DFT results

Compound & System & Theory & Remark & Energy of mixing from CdZnCl4 and HgZnCl4 as such sheets [meV/atom] \\
\hline
ordered Cd$_{0.25}$Hg$_{0.25}$Zn$_{0.5}$Cl$_2$ & sheet & WC & doubtful: it includes the strain energy of another functional's geometry & 0.603 \\